Computed values

Q: What does DD-PBE0 on HSE06 geometries give for the Nb-F pair (Nb_Zr–F_i) in monoclinic zirconia (space group P21/c) (charge +1, spin 1/2, about C1 symmetry, nucleus: Zr with 7 O at 2.05 to 2.28 Å, 3.03 Å from the atom with the most spin) (remark: a lower, rearranged state exists; the isotropic part lacks core polarization)?
A: The b(⁹¹Zr) (axial hf coupling, A∥ = a + 2b) is 0.17 MHz.